Computed values

Within r²SCAN+rVV10, the P42/mnm RuO2(101)/C2/c CaAl4O7(100) interface is found to have a shortest distance across of 1.86 Å and an interface dipole of 0.712 eV.
Within r²SCAN+rVV10, the Pnma TiB(001)/F-43m AlSb(100) interface is found to have a shortest distance across of 2.19 Å and an interface dipole of -0.346 eV.
Within r²SCAN+rVV10, the Fm-3m Al(100)/Fm-3m CrN(100) interface is found to have a shortest distance across of 1.98 Å and an interface dipole of 0.401 eV.
Cmce Ga(111) on Fm-3m CaS(100) was studied in r²SCAN+rVV10, where its shortest distance across equals 2.42 Å and its interface dipole equals 1.66 eV.